Computed values

TlGa2(BO3)3 (space group C2/c, no. 15) was studied in r2SCAN+rVV10, where its formation energy equals -2.16 eV/atom.
Ca4Zn2As2Te3 (space group P-3m1) was studied in HSE, where its calculated least direct gap equals 1.09 eV.
Within HSE06 with spin-orbit coupling where it matters, over all directions, silver gallate (space group Pna21, no. 33) is found to have an electron effective mass of 0.28 m_e.
Within r²SCAN, a (001) slab of La5CTe4 (space group I4/m, no. 87) (remark: on (001), with the saddle 0.43 eV below the gas) is found to have a barrier to splitting gaseous NH3 in r2SCAN of 0.00 eV.
A (210) slab of NiPtSi (space group Pnma, no. 62) (slab: large) was studied in r²SCAN, where its adsorption energy of H2O by r2SCAN equals -0.44 eV, its adsorption energy of NH3 by r2SCAN equals -0.86 eV and its adsorption energy of H2O less that of NH3 by r2SCAN equals 0.41 eV.
TaIr4Ge (space group P21/m, no. 11) was studied in r²SCAN, where its volume equals 14.9 Å³/atom.
Within r²SCAN, a (21-30) slab of ScSn2 (space group P6222, no. 180) is found to have a surface energy of 0.84 J/m2.
(H3O)Cd(HCl)BrClF (space group C2/m) was studied in r2SCAN+rVV10, where its formation energy equals -1.16 eV/atom.